Computed values

r2SCAN+rVV10 run on AlP0.891Sb0.109 (F-43m), disordered solid solution finished: formation energy = -0.65 eV/atom
r2SCAN run on Ba2Sn0.222Zr0.778O4 (I4/mmm), disordered solid solution finished: formation energy = -3.21 eV/atom
r2SCAN+rVV10 run on CdSn2As2 (R-3m) finished: formation energy = -0.10 eV/atom
r2SCAN run on hexagonal barium aluminate (P63) finished: formation energy = -3.33 eV/atom; vs experiment: BaAl2O4 (hexagonal, P63): formation enthalpy = -2324.2 kJ/mol (298 K)
r2SCAN+U run on cerium gallate (Pnma) finished: formation energy = -3.04 eV/atom
r2SCAN+rVV10 run on Ca4Bi0.467Sb1.533O (I4/mmm), disordered solid solution finished: formation energy = -1.85 eV/atom
r2SCAN run on Ti2InN0.25C0.75 (P63/mmc), random alloy finished: formation energy = -0.91 eV/atom
r2SCAN run on Rh1.125Zr1.875N4 (Pnma), disordered solid solution finished: formation energy = -0.78 eV/atom
r2SCAN+U run on tetratitanium heptoxide (P1) finished: formation energy = -3.24 eV/atom; vs experiment: Ti4O7 (β): formation enthalpy = -3404.5 kJ/mol (298 K)
r2SCAN+rVV10 run on ZnTeI (C2/m) finished: formation energy = -0.49 eV/atom
r2SCAN run on Bi0.125Lu0.875VO4 (I41/amd), disordered solid solution finished: formation energy = -3.10 eV/atom
r2SCAN run on BeSe0.508Te0.492 (F-43m), disordered solid solution finished: formation energy = -0.67 eV/atom